At the HSE06+D3 level, Hf5Se2S13 (P21/m) shows a ΔE_f of -1.38 eV per atom. At the DFT-r2SCAN level, KZn(SO4)F (P4/n) shows a magnetic moment per atom of 0.00 μB per atom.